Calculated properties

## the aqueous cleavage of the Si-Si bond of Si(OSiH3)3-SiH3 (a cluster model of silicon under its native oxide) by water, 3 further explicit waters, in pure water, associative path
ωB97M-V/C-PCM//B3LYP-D4 results
remark: this method missed its lab check
G<sub>rel</sub> of the reactant complex (RC) at 25 °C, with the infinitely separated reactants set to zero: 38.7 kJ/mol
free energy of activation from the separated reactants to the first transition state at 25 °C (Si–O bond formation with 2 hydrogen transfers): 106.4 kJ/mol
G(first intermediate, adduct) − G(separated reactants) at 25 °C: 91.7 kJ/mol
ΔG‡(TS2, H transfer) measured from the separated reactants at 25 °C: 90.9 kJ/mol
Gibbs free energy of the second intermediate (adduct) relative to the separated reactants at 25 °C: 79.9 kJ/mol
Gibbs energy of the third transition state relative to the separated reactants (Si-Si breaks and H transfer, 25 °C): 122.9 kJ/mol